Simulation summary

According to harmonic transition-state theory on rev-vdW-DF2, CH3O* → CH3* + O* on Ru(10-11) (remark: this method missed its lab check on barriers) has a decadic logarithm of the forward rate coefficient in s⁻¹ at 200 °C of 0.2, a decadic logarithm of the forward rate coefficient in s⁻¹ at 300 °C of 2.5, a decadic logarithm of the forward rate coefficient in s⁻¹ at 400 °C of 4.1 and a log10 of the backward rate constant in site⁻¹ s⁻¹ at 300 °C and unit coverages of -6.9. According to harmonic transition-state theory on optB88-vdW//rev-vdW-DF2, the bond-breaking step MoO2Br2* → MoOBr2* + O* on oxygen-precovered molybdenum (110), 10.7 O nm⁻² (1.12 nm² of surface per periodic cell) (remark: the same calculation in rev-vdW-DF2 missed its lab check on clean surfaces' barriers; the layer rearranges into a higher form than its reference, and a lower one may exist; it may split as it lands; the layer has a lower arrangement that the search missed; the saddle has no imaginary mode on a rigid slab; an earlier saddle may be higher; may be too fast, as any rise to the separated fragments isn't counted) has a decadic logarithm of the forward rate coefficient in s⁻¹ at 200 °C of 5.6, a decadic logarithm of the forward rate coefficient in s⁻¹ at 300 °C of 6.8 and a decadic logarithm of the forward rate coefficient in s⁻¹ at 400 °C of 7.7. At the harmonic transition-state theory on rev-vdW-DF2 level, CCHCCHCO* dissociation into CHCCHC* and CO* on Ir(111) (remark: this method missed its lab check on barriers) shows a decadic logarithm of the forward rate coefficient in s⁻¹ at 200 °C of 6.3, a decadic logarithm of the forward rate coefficient in s⁻¹ at 300 °C of 7.6, a decadic logarithm of the forward rate coefficient in s⁻¹ at 400 °C of 8.5 and a log10 of the backward rate constant in site⁻¹ s⁻¹ at 300 °C and unit coverages of 0.7. According to harmonic transition-state theory on rev-vdW-DF2, the reaction SiBr* → Br* + Si* on Si-terminated C54-TiSi2(111) (remark: this method missed its lab check on barriers) has a decadic logarithm of the forward rate coefficient in s⁻¹ at 200 °C of 9.9, a decadic logarithm of the forward rate coefficient in s⁻¹ at 300 °C of 10.4 and a decadic logarithm of the forward rate coefficient in s⁻¹ at 400 °C of 10.8. According to harmonic transition-state theory on RPBE//rev-vdW-DF2, C–O bond scission of adsorbed CO to C* and O* on Rh(211) has a decadic logarithm of the forward rate coefficient in s⁻¹ at 200 °C of -9.8, a decadic logarithm of the forward rate coefficient in s⁻¹ at 300 °C of -6.0, a decadic logarithm of the forward rate coefficient in s⁻¹ at 400 °C of -3.4, a log10 of the backward rate constant in site⁻¹ s⁻¹ at 300 °C and unit coverages of 1.0 and a log10 of the fraction of gas-phase collisions with the surface that lead to reaction at 300 °C of -6.9.